First-principles data

r2SCAN+rVV10 gives (NH4)2C4O4 in P21/c an electron mass (along a) of 2.2 m_e and an electron mass (along b) of 17 m_e. r²SCAN gives orthorhombic YCoGe in Pnma an electrons per atom (filled shells, Y 4d) of 2.2, a band centre from the Fermi level (filled shells, Y 4d) of -2.38 eV, an electrons per atom (filled shells, Co 3d) of 7.8, a band centre from the Fermi level (filled shells, Co 3d) of -1.96 eV, an electrons per atom (filled shells, Ge 4s) of 1.4 and a band centre from the Fermi level (filled shells, Ge 4s) of -9.01 eV. r²SCAN gives tetragonal AgZn8Ga5 in I-4 a nearest neighbours (Zn–Zn) of 2.50 Å, a nearest neighbours (Zn–Ga) of 2.52 Å, a nearest neighbours (Ga–Ga) of 2.67 Å and a nearest neighbours (Ag–Zn) of 2.71 Å. r²SCAN predicts that orthorhombic Sr2Pd2GaAl in Ibam has an absorption of a small sphere in water (400 to 700 nm) of 33 μm²/μm³ and an absorption of a small sphere in water (700 to 1350 nm) of 4.0 μm²/μm³.